Calculations on SnCl4 adsorbed on amorphous Al2O3 surface with an OH density of 7.2 nm⁻² (surface cell area 1.11 nm², p = 10 Pa) with transition-state theory on ωB97M-V//r2SCAN+rVV10 (remark: not checked against measurements; one patch of a glass that a learned potential made; the slab has a lower form) yield a log₁₀ of the equilibrium fractional surface coverage of the undissociated molecule at 250 °C, reactions excluded of 0.0.
Calculations on the reaction HCO* → CH* + O* on N-terminated ε-TaN(10-11) with optB88-vdW//rev-vdW-DF2 (remark: not checked against measurements) yield a reaction energy with each species adsorbed separately of -1.52 eV.
With scalar-relativistic r2SCAN, we obtain for a neutral Sr atom interacting with a second neutral Sr atom in vacuum (lowest-energy electronic solution found) a highest occupied molecular orbital (HOMO) energy at r = 2.2 Å of -2.37 eV, a highest occupied molecular orbital (HOMO) energy at r = 2.4 Å of -2.58 eV, a highest occupied molecular orbital (HOMO) energy at r = 2.6 Å of -2.61 eV, a highest occupied molecular orbital (HOMO) energy at r = 2.8 Å of -2.52 eV, a highest occupied molecular orbital (HOMO) energy at r = 3 Å of -2.93 eV and a highest occupied molecular orbital (HOMO) energy at r = 3.25 Å of -2.82 eV.
Calculations on a C atom (in C2H5; bonded to 3 H and C, and to Mo of the surface) of reacted EtI (split into C2H5 (on Mo) and I (on Mo)) on clean Mo(110) (areal coverage of 0.89 per square nanometer) with r2SCAN ΔSCF on r2SCAN+rVV10 geometries (remark: its lab check passed, but had no case like this; other products may be lower) yield a C 1s BE (vs. EF, one-point calibration to experiment) of 285.22 eV.
Calculations on the gas-phase dissociative electron attachment e⁻ + 4-CF3C6H4NH2 → C7H6F2N⁻ (SMILES Nc1ccc([C](F)F)cc1) + F (parent molecule: 4-(trifluoromethyl)aniline) with PBE0-D3(BJ)//ωB97X-D3(BJ) (remark: not checked against measurements) yield a thermodynamic threshold energy at 0 K of 4.31 eV.
Calculations on brittle cleavage parallel to the (111) crystallographic plane of cubic iridium (space group Fm-3m) (cut across the 2.22 Å interlayer gap) with RPBE on rescaled r2SCAN geometries (remark: not checked against measurements) yield a work of cleavage into two relaxed (1×1) surfaces of 4.16 J/m², an ideal work of separation W_sep to create two unrelaxed surfaces of 4.22 J/m² and a maximum traction under rigid separation (estimated at the r2SCAN peak-traction opening) of 37.6 GPa.
Calculations on an adatom of Bi on free-standing monolayer 2H-MoSe2 with dielectric-dependent range-separated hybrid r2SCAN yield a ground-state charge for electron chemical potential at midgap of 0.00 e, a largest stable q (signed) of 1 e and a lowest accessible stable charge state q of 0.00 e.
Calculations on a Zn atom (bonded to 4 O at 1.90 to 2.07 Å) in amorphous InGaZnO4 (cooled at 3 K/ps) (defect-free, quenched sample 4) with LAK on r2SCAN geometries (remark: such values missed their lab check; a learned potential made the glass) yield a ⁶⁷Zn C_Q of -22.1 MHz.
Calculations on tetragonal HfO2:Te (P42/nmc, Te at 12.5% of cations) (0 GPa, Hf28Te4O64 quasirandom supercell, single configuration) with PBEsol (remark: not checked against measurements; the tetragonal cell is distorted, and is tetragonal only on average) yield a mean optical dielectric constant of 5.36.
With PBE0-D3(BJ)//ωB97X-D3(BJ), we obtain for the gas-phase dissociative ionization e⁻ + Sn(vinyl)4 → Sn(vinyl)3 + C2H3⁺ + 2 e⁻ (remark: not checked against measurements) a thermodynamic threshold energy at 0 K of 11.83 eV.
With r2SCAN+rVV10, we obtain for a free-standing (101) slab of polar orthorhombic (Pca21) ZrO2 with 8 cation layers (slab at +3% equibiaxial strain, polar axis along [001], coverage of 1 OH⁻ (positive face) and 1 H⁺ (negative face) per 39 Å²) (remark: not checked against measurements; sensitive to the arrangement of H; the k-mesh can miss a band edge) an ionization energy at the positive polar face of 7.04 eV, an ionisation energy I of the surface with negative bound charge of 5.48 eV, an Eea (positively polarised face) of 3.55 eV, an electron affinity χ of the negatively poled surface of 1.99 eV and a calculated band-gap energy (counting any surface states) of 3.49 eV.
Calculations on the reaction SiH2Cl* → SiHCl* + H* (decomposition of an adsorbed fragment; the group's H moves to a surface Si atom that is three or more bonds from its site, and its Si atom bonds to a surface Si atom that is two bonds from its site) at the two atoms of one dimer (Si-SiH2Cl and Si-Cl) on Si(001)-(2×1), otherwise clean, 1 subsurface P atom under the site (surface cell area 2.36 nm²) with transition-state theory on r2SCAN+rVV10 (remark: this method missed its lab check on barriers; a bare dimer is flat rather than buckled in some state; a spin crossing wasn't calculated; its electronic state is in doubt) yield a log10 of the rate constant in s⁻¹ at 400 °C of 7.3, a log10 of the rate constant in s⁻¹ at 600 °C of 8.6, a log10 of the rate constant in s⁻¹ at 800 °C of 9.4 and a log10 of the rate constant in s⁻¹ at 1000 °C of 9.9.